{"compound": "gas-phase reaction Zn(acac)2(C2H4) → Zn(acac)2 + C2H4", "system": "acac: acetylacetonato", "method": "CCSD(T)//PBE0-D3(BJ)", "remark": "not checked against measurements; a ligand is only loosely held", "bond dissociation enthalpy at 298 K [kJ/mol]": 13.5}
{"compound": "the gas-phase reaction TaCl4(acac) → TaCl4 + acac", "system": "acac: acetylacetonato", "method": "ωB97M-V//PBE0-D3(BJ) in PySCF", "remark": "not checked against measurements", "bond dissociation enthalpy at 298 K [kJ/mol]": 404.8}
{"compound": "gas-phase reaction ZrCl2(NH2)2 → ZrCl(NH2)2 + Cl", "method": "r²SCAN-D4//PBE0-D3(BJ)", "remark": "not checked against measurements", "bond dissociation enthalpy at 298 K [kJ/mol]": 495.0}
{"compound": "the gas-phase reaction TeCl(NCO) → TeCl + NCO", "method": "PBE0-D3(BJ)", "remark": "not checked against measurements; spin-orbit coupling is treated only roughly", "bond dissociation enthalpy at 298 K [kJ/mol]": 242.8, "reaction entropy at 298 K and 1 bar [J/(mol K)]": 131}
{"compound": "gas-phase reaction ZrCl3(NMe2) → ZrCl3 + NMe2", "method": "ωB97M-V//PBE0-D3(BJ)", "remark": "not checked against measurements", "bond dissociation enthalpy at 298 K [kJ/mol]": 372.1, "Gibbs energy of reaction at 298 K and 1 bar [kJ/mol]": 320, "Gibbs energy of reaction at 500 K and 1 bar [kJ/mol]": 283, "Gibbs energy of reaction at 700 K and 1 bar [kJ/mol]": 248}
{"compound": "gas-phase reaction GaMe2(Me-amd) → GaMe2 + Me-amd", "system": "Me-amd: N,N'-dimethylacetamidinato", "method": "PBE0-D3(BJ)", "remark": "not checked against measurements", "bond dissociation enthalpy at 298 K [kJ/mol]": 391.0, "reaction entropy at 298 K and 1 bar [J/(mol K)]": 185}
{"compound": "gas-phase reaction GeMe3(OiPr) → GeMe2(OiPr) + Me", "method": "r²SCAN-D4//PBE0-D3(BJ)", "bond dissociation enthalpy at 298 K [kJ/mol]": 305.4}
{"compound": "gas-phase reaction Mo(NtBu)2F2 → Mo(NtBu)2F + F", "method": "CCSD(T)//PBE0-D3(BJ)", "bond dissociation enthalpy at 298 K [kJ/mol]": 519.7}
{"compound": "gas-phase reaction SiCl2(OiPr)2 → SiCl2(OiPr) + OiPr", "method": "CCSD(T)//PBE0-D3(BJ)", "remark": "not checked against measurements", "bond dissociation enthalpy at 298 K [kJ/mol]": 517.1}
{"compound": "gas-phase reaction Ti(NMe2)(OH)3 → Ti(NMe2)(OH)2 + OH", "method": "ωB97M(2)//PBE0-D3(BJ)", "remark": "not checked against measurements", "bond dissociation enthalpy at 298 K [kJ/mol]": 446.6}
{"compound": "gas-phase reaction GaH3 → GaH2 + H", "method": "PBE0-D3(BJ)", "remark": "not checked against measurements", "bond dissociation enthalpy at 298 K [kJ/mol]": 323.8, "reaction entropy at 298 K and 1 bar [J/(mol K)]": 121}
{"compound": "the gas-phase reaction HfI(OMe)3 → HfI(OMe)2 + OMe", "method": "CCSD(T)//PBE0-D3(BJ)", "remark": "not checked against measurements", "bond dissociation enthalpy at 298 K [kJ/mol]": 508.7}
{"compound": "the gas-phase reaction Fe(mmp)3 → Fe(mmp)2 + mmp", "system": "mmp: 1-methoxy-2-methyl-2-propoxo", "method": "r²SCAN-D4//PBE0-D3(BJ)", "remark": "not checked against measurements", "bond dissociation enthalpy at 298 K [kJ/mol]": 279.6}
{"compound": "gas-phase reaction Si(nPr)Cl3 → Si(nPr)Cl2 + Cl", "method": "ωB97M-V//PBE0-D3(BJ)", "bond dissociation enthalpy at 298 K [kJ/mol]": 475.5, "Gibbs energy of reaction at 298 K and 1 bar [kJ/mol]": 433, "Gibbs energy of reaction at 500 K and 1 bar [kJ/mol]": 404, "Gibbs energy of reaction at 700 K and 1 bar [kJ/mol]": 375}
{"compound": "the gas-phase reaction MoO2Cl2(NCMe) → MoO2Cl2 + MeCN", "system": "NCMe: acetonitrile", "method": "ωB97M(2)//PBE0-D3(BJ)", "remark": "this method missed its lab check", "bond dissociation enthalpy at 298 K [kJ/mol]": 38.1}
{"compound": "gas-phase reaction Ti(NMe2)4(SMe2) → Ti(NMe2)4 + Me2S", "method": "r²SCAN-D4//PBE0-D3(BJ)", "remark": "not checked against measurements; a ligand is only loosely held", "bond dissociation enthalpy at 298 K [kJ/mol]": 16.2}
{"compound": "gas-phase reaction HfCp(NH2)3 → HfCp(NH2)2 + NH2", "method": "PBE0-D3(BJ)", "remark": "not checked against measurements", "bond dissociation enthalpy at 298 K [kJ/mol]": 410.2, "reaction entropy at 298 K and 1 bar [J/(mol K)]": 173}
{"compound": "the gas-phase reaction BMe2I → BMe2 + I", "method": "r²SCAN-D4//PBE0-D3(BJ)", "remark": "not checked against measurements", "bond dissociation enthalpy at 298 K [kJ/mol]": 342.6}
{"compound": "gas-phase reaction IrF3 → IrF2 + F", "method": "PBE0-D3(BJ)", "remark": "not checked against measurements", "bond dissociation enthalpy at 298 K [kJ/mol]": 301.8, "reaction entropy at 298 K and 1 bar [J/(mol K)]": 110}
{"compound": "the gas-phase reaction Zn(SiH3)Cl → ZnCl + SiH3", "method": "ωB97M(2)//PBE0-D3(BJ)", "bond dissociation enthalpy at 298 K [kJ/mol]": 302.5}
{"compound": "gas-phase reaction Ir(iPr-amd)(C2H4)2 → Ir(iPr-amd)(C2H4) + C2H4", "system": "iPr-amd: N,N'-diisopropylacetamidinato", "method": "CCSD(T)//PBE0-D3(BJ)", "remark": "not checked against measurements", "bond dissociation enthalpy at 298 K [kJ/mol]": 205.7}
{"compound": "the gas-phase reaction LaCp2(vinyl) → LaCp2 + vinyl", "method": "r²SCAN-D4//PBE0-D3(BJ)", "remark": "not checked against measurements", "bond dissociation enthalpy at 298 K [kJ/mol]": 303.7}
{"compound": "gas-phase reaction HfCpCl3 → HfCpCl2 + Cl", "method": "ωB97M-V//PBE0-D3(BJ)", "remark": "not checked against measurements", "bond dissociation enthalpy at 298 K [kJ/mol]": 489.5, "Gibbs energy of reaction at 298 K and 1 bar [kJ/mol]": 443, "Gibbs energy of reaction at 500 K and 1 bar [kJ/mol]": 411, "Gibbs energy of reaction at 700 K and 1 bar [kJ/mol]": 380}
{"compound": "the gas-phase reaction InCl2(SH) → InCl2 + SH", "method": "ωB97M-V//PBE0-D3(BJ)", "remark": "not checked against measurements", "bond dissociation enthalpy at 298 K [kJ/mol]": 295.1, "Gibbs energy of reaction at 298 K and 1 bar [kJ/mol]": 251, "Gibbs energy of reaction at 500 K and 1 bar [kJ/mol]": 221, "Gibbs energy of reaction at 700 K and 1 bar [kJ/mol]": 191}
{"compound": "gas-phase reaction RuCpCl(CO)2 → RuCpCl(CO) + CO", "method": "ωB97M(2)//PBE0-D3(BJ)", "remark": "this method missed its lab check", "bond dissociation enthalpy at 298 K [kJ/mol]": 154.9}
{"compound": "gas-phase reaction Sb(CF3)Cl2 → SbCl2 + CF3", "method": "ωB97M-V//PBE0-D3(BJ)", "bond dissociation enthalpy at 298 K [kJ/mol]": 221.9, "Gibbs energy of reaction at 298 K and 1 bar [kJ/mol]": 170, "Gibbs energy of reaction at 500 K and 1 bar [kJ/mol]": 133, "Gibbs energy of reaction at 700 K and 1 bar [kJ/mol]": 97}
{"compound": "gas-phase reaction AlMe2(nPr) → AlMe2 + nPr", "method": "ωB97M-V//PBE0-D3(BJ)", "remark": "not checked against measurements", "bond dissociation enthalpy at 298 K [kJ/mol]": 335.1, "Gibbs energy of reaction at 298 K and 1 bar [kJ/mol]": 283, "Gibbs energy of reaction at 500 K and 1 bar [kJ/mol]": 246, "Gibbs energy of reaction at 700 K and 1 bar [kJ/mol]": 210}
{"compound": "gas-phase reaction Hf(MeCp)(NEtMe)3 → Hf(MeCp)(NEtMe)2 + NEtMe", "method": "ωB97M-V//PBE0-D3(BJ)", "remark": "not checked against measurements", "bond dissociation enthalpy at 298 K [kJ/mol]": 377.8, "Gibbs energy of reaction at 298 K and 1 bar [kJ/mol]": 313, "Gibbs energy of reaction at 500 K and 1 bar [kJ/mol]": 269, "Gibbs energy of reaction at 700 K and 1 bar [kJ/mol]": 226}
{"compound": "gas-phase reaction V(vinyl)4 → V(vinyl)3 + vinyl", "method": "ωB97M(2)//PBE0-D3(BJ)", "remark": "not checked against measurements", "bond dissociation enthalpy at 298 K [kJ/mol]": 217.3}
{"compound": "gas-phase reaction Ga(nBu)Cl2 → GaCl2 + nBu", "method": "PBE0-D3(BJ)", "remark": "not checked against measurements", "bond dissociation enthalpy at 298 K [kJ/mol]": 292.9, "reaction entropy at 298 K and 1 bar [J/(mol K)]": 196}
{"compound": "the gas-phase reaction B(NMe2)(OiPr)2 → B(NMe2)(OiPr) + OiPr", "method": "CCSD(T)//PBE0-D3(BJ)", "remark": "not checked against measurements", "bond dissociation enthalpy at 298 K [kJ/mol]": 540.3}
{"compound": "gas-phase reaction ZnF(OH) → Zn(OH) + F", "method": "ωB97M(2)//PBE0-D3(BJ)", "bond dissociation enthalpy at 298 K [kJ/mol]": 510.2}